Relaxed structures from a DFT study of the reaction AlH3(N(CH3)3)* → AlH3* + N(CH3)3* on Al-terminated Al3Ta(110) precovered with 15.1 F per nm²

They can include metastable forms and reference structures, such as a clean host or a free molecule. Learned potentials proposed many of the starting structures, and made any amorphous part.

A slab (Al66F21Ta18), relaxed in rev-vdW-DF2 with the first 48 atoms held:
105
Lattice="10.8783 0 0 -2.7196 12.8247 0 0 0 27.5" pbc="T T F"
Al 1.36 2.138 6
Al 4.079 2.138 6
Al 6.799 2.138 6
Al 9.518 2.138 6
Al -1.36 6.412 6
Al 1.36 6.412 6
Al 4.079 6.412 6
Al 6.799 6.412 6
Al -1.36 10.687 6
Al 1.36 10.687 6
Al 4.079 10.687 6
Al 6.799 10.687 6
Al 0 0 7.36
Ta 2.72 0 7.36
Al 5.439 0 7.36
Ta 8.159 0 7.36
Ta 0 4.275 7.36
Al 2.72 4.275 7.36
Ta 5.439 4.275 7.36
Al 8.159 4.275 7.36
Al 0 8.55 7.36
Ta 2.72 8.55 7.36
Al 5.439 8.55 7.36
Ta 8.159 8.55 7.36
Al 1.36 2.138 8.72
Al 4.079 2.138 8.72
Al 6.799 2.138 8.72
Al 9.518 2.138 8.72
Al -1.36 6.412 8.72
Al 1.36 6.412 8.72
Al 4.079 6.412 8.72
Al 6.799 6.412 8.72
Al -1.36 10.687 8.72
Al 1.36 10.687 8.72
Al 4.079 10.687 8.72
Al 6.799 10.687 8.72
Ta 0 0 10.079
Al 2.72 0 10.079
Ta 5.439 0 10.079
Al 8.159 0 10.079
Al 0 4.275 10.079
Ta 2.72 4.275 10.079
Al 5.439 4.275 10.079
Ta 8.159 4.275 10.079
Ta 0 8.55 10.079
Al 2.72 8.55 10.079
Ta 5.439 8.55 10.079
Al 8.159 8.55 10.079
Al 4.118 2.107 11.441
Al 1.355 6.404 11.425
Al 1.368 10.676 11.439
Al 1.383 2.136 11.477
Al 6.831 2.122 11.454
Al 9.529 2.164 11.547
Al 4.079 6.353 11.485
Al 9.507 6.435 11.517
Al -1.367 10.701 11.501
Al 6.802 10.695 11.485
Al 6.822 6.4 11.581
Al 4.091 10.682 11.621
Ta 8.222 0.029 12.709
Ta 5.492 4.196 12.723
Ta 0.03 4.328 12.694
Ta 8.14 8.592 12.664
Al 2.748 4.238 12.796
Al 5.391 8.391 12.778
Ta 2.725 8.474 12.776
Ta 0.01 12.817 12.755
Al 0.018 0.044 12.859
Al 8.201 4.247 12.933
Al 0.07 8.471 12.879
Al 2.771 12.766 12.901
Al 3.979 2.071 14.187
Al 6.782 2.114 14.248
Al 1.386 6.342 14.187
F -1.263 8.674 14.155
Al 1.362 10.688 14.164
F 6.988 9.285 14.345
F 0.594 3.01 14.36
F 4.719 5.206 14.659
Al 6.515 11.093 14.717
Al 3.966 6.94 14.908
Al 1.389 1.535 14.974
Al 6.639 5.485 15.043
Al 3.647 9.604 15.015
Al -0.992 11.665 14.959
Al 9.1 0.965 15.089
Al -1.044 5.308 15.061
F 8.282 6.271 15.234
F 5.349 1.747 15.374
F 5.79 7.071 15.406
F 8.28 11.021 15.411
F 0.076 6.683 15.476
F 2.798 2.483 15.593
F 2.577 6.016 15.608
F 5.17 10.266 15.64
F 0.1 10.416 15.595
F 2.589 10.903 15.619
F 7.936 2.157 15.723
F -0.245 1.441 15.867
F 6.293 12.354 16.149
F 1.779 0.127 16.204
F 3.711 8.255 16.22
F 9.849 4.326 16.407
F 6.575 4.573 16.437
